Simulation summary

La₄MgTi₃O₁₂ in P1̄ by r2SCAN → elongation of the equilibrium crystal shape 1.03, flatness of the Wulff polyhedron 1.01, weighted surface energy γ̄ (Wulff shape) 1.265 J/m², energy of formation of a 5 nm nanocrystal -3.419 eV per atom, sphericity Ψ of the equilibrium particle shape 0.93
SmCuSn in P6₃mc by r2SCAN → elongation of the equilibrium crystal shape 1, flatness of the Wulff polyhedron 1.19, weighted surface energy γ̄ (Wulff shape) 1.21 J/m², energy of formation of a 5 nm nanocrystal -0.461 eV per atom, sphericity Ψ of the equilibrium particle shape 0.94
BaSn3O4 in P-62c by r²SCAN+rVV10 → elongation of the equilibrium crystal shape 1.496, flatness of the Wulff polyhedron 1, fractional area of the dominant set of symmetry-equivalent faces on the Wulff polyhedron 54 %, weighted surface energy γ̄ (Wulff shape) 0.64 J/m², energy of formation of a 5 nm nanocrystal -1.816 eV per atom, sphericity Ψ of the equilibrium particle shape 0.90
Hg₂SeS in R3m by r²SCAN+rVV10 → elongation of the equilibrium crystal shape 1.04, flatness of the Wulff polyhedron 1, fractional area of the dominant set of symmetry-equivalent faces on the Wulff polyhedron 49 %, weighted surface energy γ̄ (Wulff shape) 0.329 J/m², energy of formation of a 5 nm nanocrystal -0.135 eV per atom, sphericity Ψ of the equilibrium particle shape 0.92